diamond cubic elemental silicon (Fd-3m, #227), substitutional Au adjacent to a vanadium interstitial, charge -1, spin 3/2, about C3v symmetry, nucleus: Au with 4 Si at 2.31 to 2.46 Å and 1 V at 2.61 Å, part of the defect, 2.61 Å from the atom with the most spin; DD-PBE0 on HSE06 geometries (remark: transition-metal guests' couplings missed their lab check; sensitive to the k-mesh); A_iso(¹⁹⁷Au) 20.8 MHz; ¹⁹⁷Au anisotropic hyperfine coupling b (A_∥ = a + 2b) 1.30 MHz